Calculated properties

Compound  Space group  Method  Result
tetragonal O4ReTl  I41/amd, #141  PBEsol, harmonic  lowest optical phonon at Γ (negative if imaginary) by PBEsol 13 cm⁻¹; highest phonon at Γ without the LO shift by PBEsol 975 cm⁻¹; lowest phonon among the waves that double the cell (negative if imaginary) by PBEsol 11 cm⁻¹; most imaginary phonon (negative, or 0 if there is none) by PBEsol 0 cm⁻¹; top of the phonon spectrum by PBEsol 976 cm⁻¹; mean phonon frequency by PBEsol 318 cm⁻¹
triclinic Al2Te6Zn3  P1, #1  HSEsol  calculated band gap 2.2 eV
triclinic HfLu2O5  P-1, #2  r²SCAN  formation energy -3.8 eV per atom
cubic FeO4V2  Fd-3m, #227  GGA-PBE  formation energy -1.9 eV per atom
monoclinic CoF4Mn  Cm, #8  r²SCAN+U  formation energy -2.6 eV per atom
trigonal I6MnTh  P-31c, #163  r²SCAN+U+rVV10  volume 41 Å³ per atom
Ce2Re2Mn6Al9  R-3m  the learned potential PET-OMATPES, at its own relaxed structure and not DFT's  volume in a learned potential, at its own relaxed structure 16.52 Å³ per atom; formation energy in a learned potential, at its own relaxed structures -0.362 eV per atom; energy above rivals in a learned potential, at its own relaxed structures 50 meV per atom
TiV2Ge2  P4/mbm  r²SCAN  net magnetic moment 0.0 μB per atom